Simulation summary

crystal & system & functional & log10(kf/s⁻¹) at 200 °C & log10(kf/s⁻¹) at 300 °C & log10(kf/s⁻¹) at 400 °C & log10 of the reverse rate coefficient in s⁻¹ per surface site at 300 °C, for unit coverages of the reacting species \\
\hline
CH3 ligand loss (Al(Me-amd)(CH3)* → Al(Me-amd)* + CH3*) on RuAl(110) with mixed Al/Ru termination & Me-amd: N,N'-dimethylacetamidinate & harmonic transition-state theory on RPBE//rev-vdW-DF2 & 13.0 & 13.1 & 13.1 & 9.6 \\
bond-breaking step that turns adsorbed SiClN(CH3)2 into adsorbed SiN(CH3)2 plus chlorine adatom on Co/Si-terminated CoSi2(110) & - & harmonic transition-state theory on RPBE//rev-vdW-DF2 & 13.0 & 13.1 & 13.1 & 6.1 \\